DFT results

rocksaline MgMoN2, vanadium incorporated on the magnesium sublattice, substitution level 1/8 / GAM / M_tot per cell: 2.999 Bohr magnetons / highest spin magnetic moment among all atomic sites: 2.378 Bohr magnetons
rhombohedral CuIn4Pd2 [R-3m, rhombohedral] / HSEsol / calculated band-gap energy: 0.00 eV